Sr2AuP in R3m; r2SCAN+rVV10 shifted to the HSE06 gap; n⊥c (λ = 589 nm): 2.95; nc(589 nm): 3.60
Li2BeH4 in P21/c; HSE06 hybrid DFT; computed direct band gap: 5.66 eV; computed SOC-corrected band gap: 5.66 eV
CePbLiSe3 in P21/m, #11; r2SCAN+rVV10; energy above the convex hull: 65 meV per atom; cohesion energy: 4.30 eV/atom; density: 6.12 g cm⁻³; spin-orbit-corrected formation energy per atom: -1.398 eV/atom
Ag6Pt7 in R-3m, #166; r2SCAN meta-GGA; D(EF) with spin-orbit interaction: 0.50 per eV per atom
Na2YbC2O6F in C2/c, #15; r2SCAN shifted to the HSE06 gap; refractive index at 589 nm at 14° to the c axis: 1.52; refractive index at 589 nm for light polarized along b: 1.58; refractive index n at 17° from [100] (λ = 589 nm): 1.59
LaSiBO5 stillwellite in P3121, #152; r2SCAN meta-GGA; lanthanum 5d occupation number per atom: 1.0; occupied La 5d band centre relative to the VBM: -3.06 eV; lanthanum 4f occupation number per atom: 0.2; occupied La 4f band centre relative to the VBM: -2.07 eV; silicon 3p occupation number per atom: 0.9; occupied Si 3p band centre relative to the VBM: -4.43 eV
ScAg7F12 in R-3, #148; r2SCAN meta-GGA; second-order elastic constant C11: 94.3 GPa; second-order elastic constant C12: 70.4 GPa; second-order elastic constant C13: 48.6 GPa; second-order elastic constant C33: 52.6 GPa; second-order elastic constant C44: 9.5 GPa; second-order elastic constant C14: 0.7 GPa
Al2AuMn in P4/mmm, #123; r2SCAN meta-GGA; manganese 3d occupation number per atom: 5.8; centroid of the occupied Mn 3d PDOS (EF = 0): -2.58 eV; gold 5d occupation number per atom: 9.6; centroid of the occupied Au 5d PDOS (EF = 0): -5.92 eV; aluminum 3p occupation number per atom: 2.4; centroid of the occupied Al 3p PDOS (EF = 0): -4.35 eV